Formula & Symmetry & Theory & Result \\
\hline
Ni3Fe2Te2O12 & R3, no. 146 & DFT-r2SCAN & energy of formation -1.2 eV/atom \\
Ru3AlSn2 & P-3m1, no. 164 & DFT-r2SCAN & density 10.24 g/cm³; energy above competing phases 19 meV/atom; cohesive energy 5.14 eV/atom; states at Fermi level 0.21 per eV per atom \\
Si3I3Cl5 & P1, no. 1 & rev-vdW-DF2 & energy of formation -0.7 eV/atom \\
chalcopyrite AgAlS2 & I-42d & DFT-r2SCAN & shear modulus 21 GPa; Young's modulus 56 GPa \\